DFT results

## layered hexagonal (held flat) GaN with Mg on 6.25% of the cation sites and Mo on 2.08% of the cation sites, stress-free, one quasi-random Ga44Mg3MoN48 cell
r2SCAN meta-GGA results
remark: the same calculation in HSE06 missed its lab check
theoretical VBM–CBM gap (counting any defect levels): 1.18 eV